First-principles data

a pair of neutral Y and Ba atoms in vacuum (spin treatment: unrestricted, state: lowest found) was studied in scalar-relativistic CCSD(T) (remark: unlike r2SCAN's), where its net number of unpaired electrons at 0.7 Å equals 1, its net number of unpaired electrons at 1.5 Å equals 3 and its net number of unpaired electrons at 2.6 Å equals 1.